DFT results

Q: What does revPBE give for SnGe4CSi14 (P1, #1) (remark: doubtful: it includes the strain energy of another functional's geometry)?
A: The ΔE_mix vs. P1 Ge2CSi7 and P1 SnGe2Si7 is 7.259 meV atom⁻¹.